Simulation summary

HSE06 gives V4AuCuC2 [P-6m2] a theoretical band gap of 0.00 eV.
HISS predicts that In5N2P2Sb [I-4m2] has a theoretical band gap of 0.00 eV.
PBEsol predicts that the (100) C3 Mg2 surface [Pnnm, No. 58] (slab thickness = 10.5 Å) has a theoretical band gap of 1.29 eV.
HISS gives C1 N1 O2 Sc4 [I4/mmm, No. 139] a theoretical band gap of 0.00 eV.
r2SCAN+rVV10 predicts that Mg1 Ni1 O3 [R-3, No. 148] has a theoretical band gap of 1.64 eV.
HSE06 predicts that CaRu2As2 [I4/mmm] has a theoretical band gap of 0.00 eV.
r2SCAN gives the (11-20) C2 Hf1 Ti2 surface [R-3m, No. 166] (slab thickness = 7.9 Å) a theoretical band gap of 0.00 eV.
HSE06 gives the (11-20) Pd1 Se2 Sn1 surface [R-3m, No. 166] (slab thickness = 3.9 Å) a theoretical band gap of 0.00 eV.
HSE06+D3 predicts that a freestanding sheet of I2 S2 Ti1 [C2/m, No. 12] (3-layer) has a theoretical band gap of 1.71 eV.
B3LYP gives C1 F1 N1 S1 Sn1 [Pnma, No. 62] a theoretical band gap of 4.00 eV.
HSE06 gives the (100) surface of MgZn2S3 [Cmc21] (11.6 Å film) a theoretical band gap of 4.01 eV.
HSE12+SOC predicts that As1 Li2 S4 Tl1 [I-42m, No. 121] has a theoretical band gap of 2.56 eV.
LDA predicts that the (110) half-Heusler NaCdAs surface (slab thickness = 13.8 Å) (remark: doubtful: the gap is so narrow that the bands may be crossed or inverted) has a theoretical band gap of 0.14 eV.
PBEsol+DMFT gives the (010) Co1 Pt5 surface [Cmmm, No. 65] (slab thickness = 17.4 Å) a theoretical band gap of 0.00 eV.
HSE06 predicts that ordered Cd0.2Hg0.8S0.2Se0.8 [Imm2, No. 44] has a theoretical band gap of 0.20 eV.
MGGAC predicts that the (100) surface of RbKS [Pnma] (12.2 Å film) has a theoretical band gap of 2.40 eV.
HISS gives the (010) Ag1 Bi1 Ni3 Sn2 surface [Cm, No. 8] (slab thickness = 4.2 Å) a theoretical band gap of 0.00 eV.
r2SCAN predicts that La8Ag2Al [C2/m] has a theoretical band gap of 0.00 eV.
LDA gives the (001) Ge3 Mg1 Sr1 surface [Cmcm, No. 63] (slab thickness = 8.1 Å) a theoretical band gap of 0.00 eV.
HISS+SOC gives the (010) surface of Ge5S2Se2Te [Cm] (3.9 Å film) a theoretical band gap of 1.66 eV.
r2SCAN predicts that the (110) surface of Hf4CoAg [P4/mmm] (6.7 Å film) has a theoretical band gap of 0.00 eV.
r2SCAN predicts that a slab cut parallel to the (110) plane of Al1 Ru4 Ta2 Ti1 (around 9 angstroms thick, outermost aluminum swapped out for iridium) has a theoretical band gap of 0.00 eV.
PBE0@PBE gives vacancy-ordered double perovskite Rb2SnBr6 a theoretical band gap of 2.98 eV.
HSE06 predicts that Sr4Ta3NbO14 [Amm2] has a theoretical band gap of 4.27 eV.
HSE06 gives Bi1 K1 S1 Se1 [Cm, No. 8] a theoretical band gap of 1.96 eV.
HSE06 predicts that the (10-10) Al5 V1 surface [P6_322, No. 182] (slab thickness = 4.2 Å) has a theoretical band gap of 0.00 eV.
HSE06 predicts that Zr4PtIn3 [P4/mmm] has a theoretical band gap of 0.00 eV.
HISS gives the (100) surface of IrF4 [Fdd2] (14.0 Å film) a theoretical band gap of 1.09 eV.
HSE06 predicts that the (100) surface of RuRh8 [I4/mmm] (16.0 Å film) has a theoretical band gap of 0.00 eV.
HLE17 predicts that the (101) Fe4 Hf5 Pd1 surface [P4/mmm, No. 123] (slab thickness = 12.1 Å) has a theoretical band gap of 0.00 eV.
HSE06 predicts that the (100) surface of SrRhNiGa2 [I-4m2] (4.1 Å film) has a theoretical band gap of 0.00 eV.
HSE06+D3(BJ) predicts that TaOBr2I [C2/m] has a theoretical band gap of 2.37 eV.